DFT results

Calculations on HfNb2AlC2 (P63/mmc) with PET-OMat-S (machine-learned potential) yield a ΔEf of -0.69 eV atom⁻¹.
Calculations on HfTi2Fe3Rh3Ga3 (Imm2, No. 44) with DFT (PBEsol) yield a computed VBM–CBM gap of 0.00 eV.
With DFT (r2SCAN), we obtain for Fe2Si (P4/mmm, No. 123) a N(E) within ~0.4 eV of EF of 0.531 states/eV per atom, a spin polarization ratio near the Fermi energy of -35.35 % and a largest single-site spin moment (m_max) of 2.864 μ_B.
Calculations on the (11-20) facet of FeCo3Pd2 (P3m1, No. 156) (3.9 Å slab) with DFT (LDA) (remark: doubtful: it includes the strain energy of another functional's geometry) yield a specific surface energy of 2.72 J/m^2.
With vdW-DF3-opt1, we obtain for Ca substituting for Pd in delafossite PdCoO2 (R-3m) (1 in 7) a N(E) within ~0.4 eV of EF of 0.432 states/eV per atom.
With HSE12s, we obtain for the (110) facet of La8PtAu2 (C2/m, No. 12) (15.0 Å slab) a N(E) within ~0.2 eV of EF of 1.021 states/eV per atom.
With r2SCAN+D3(BJ), we obtain for a freestanding sheet of Zr3S2Se4 (C2/m, No. 12) (N = 3 layers) a computed VBM–CBM gap of 0.82 eV.
With r2SCAN+SOC, we obtain for ScTi2PtN (I4/mcm, No. 140) (remark: doubtful: it includes the strain energy of another functional's geometry) a ΔEf of -1.45 eV atom⁻¹.
Calculations on a neutral vacancy on the bromine sublattice (next to 1 Cu) in CuZrBr6 (C2, No. 5) (32 atoms per supercell, pure elements as reference) with BEEF-vdW (remark: doubtful: it includes the strain energy of another functional's geometry) yield a ΔEf of 0.76 eV.
Calculations on carbon incorporated on the nitrogen sublattice in H4MnAs3NS6 (R3, No. 146) (1 out of 4) with DFT (r2SCAN) yield an a-axis length of 9.298 angstrom, a length of lattice vector c of 11.06 angstrom, a ⟨d⟩ from the doped site to its 4 NNs of 1.086 angstrom and a relative change in volume per atom of 0.288 %.
Calculations on Sr4Pt2Cd6Al5Ga3 (Fmm2, No. 42) with DFT (LDA) (remark: doubtful: it includes the strain energy of another functional's geometry) yield a ΔEf of -0.40 eV atom⁻¹.
Calculations on Hf5Ga (Cmmm, No. 65) with PET-MAD-S 1.6 (machine-learned potential) yield a GH of 46.55 GPa, a Hill-averaged Young's modulus of 119.9 GPa, a Voigt-Reuss-Hill Poisson ratio ν_VRH of 0.288, a longitudinal wave velocity of the polycrystalline aggregate of 3.485 km/s, an isotropic aggregate VS of 1.902 km/s and a Debye temperature from elastic constants of 230.0 K.
With DFT (r2SCAN), we obtain for chromium incorporated on the nickel sublattice in NiTl2OsO6 (Fm-3m, No. 225) (1 out of 4) (remark: not the ground state) an a-axis length of 7.902 angstrom, a ⟨d⟩ from the doped site to its 6 NNs of 2.031 angstrom and a relative change in volume per atom of -0.865 %.
With HISS, we obtain for LaYSiO5 (Pc) a computed largest gap near EF of 7.226 eV and a computed ε(lowest unoccupied) − ε(highest occupied) of 7.226 eV.
Calculations on the neutral nitrogen interstitial in Ag4BiSb (F-43m, No. 216) (24 atoms per supercell, pure elements as reference) with optB88-vdW (remark: doubtful: it includes the strain energy of another functional's geometry) yield a ΔEf of 2.27 eV.
With DFT (PBEsol), we obtain for bismuth incorporated on the strontium sublattice in LiSrP (P-6m2, No. 187) (1 out of 8) a ΔE_sub of 2.27 eV.
With DFT (LDA), we obtain for a neutral vacancy on the beryllium sublattice (11-fold site) in Be4B (P4/nmm, No. 129) (40-atom cell, B-rich growth conditions) (remark: doubtful) a ΔEf of 1.07 eV.
With r2SCAN+SOC, we obtain for the (10-10) facet of BaCu2Si (P63/mmc, No. 194) (3.6 Å slab) (remark: doubtful) a N(E) within ~0.2 eV of EF of 0.365 states/eV per atom.
Calculations on copper incorporated on the magnesium sublattice (site 2 of 2) in ordered Mg0.5Hg0.5S (Cm, No. 8) (1 out of 8) with GAM (remark: doubtful: it includes the strain energy of another functional's geometry) yield a ΔE_sub of 2.81 eV.
Calculations on the (101) facet of ordered W0.5Mo0.5Pd2 (P4/mmm, No. 123) (10.6 Å slab) with r2SCAN+SOC yield a N(E) within ~0.2 eV of EF of 0.728 states/eV per atom.
With AM05, we obtain for cobalt incorporated on the nickel sublattice in Nb6NiAu (Pm-3, No. 200) (1 out of 4) a N(E) within ~0.4 eV of EF of 1.174 states/eV per atom.
Calculations on aluminum incorporated on the cadmium sublattice (site 2 of 3) in Cd3Zn2S3Te2 (Cm, No. 8) (1 out of 9) with r2SCAN-L (remark: doubtful: it includes the strain energy of another functional's geometry) yield a ΔE_sub of 0.57 eV.
With vdW-DF2, we obtain for YMnSiN (P4/nmm, No. 129) a N(E) within ~0.2 eV of EF of 0.483 states/eV per atom, a spin polarization ratio near the Fermi energy of 48.98 % and a largest single-site spin moment (m_max) of 1.253 μ_B.
With hybrid DFT (HSE06), we obtain for calcium incorporated on the magnesium sublattice in BaMg2Sb2 (I4/mmm, No. 139) (1 out of 18) a computed largest gap near EF of 0.842 eV and a computed ε(lowest unoccupied) − ε(highest occupied) of 0.842 eV.